Hf3C2N in Immm was studied in r²SCAN, where its electrons per atom (filled shells, Hf 5d) equals 2.5, its band centre from the Fermi level (filled shells, Hf 5d) equals -4.25 eV, its electrons per atom (filled shells, C 2p) equals 3.4, its band centre from the Fermi level (filled shells, C 2p) equals -3.62 eV, its electrons per atom (filled shells, N 2p) equals 4.2 and its band centre from the Fermi level (filled shells, N 2p) equals -5.04 eV.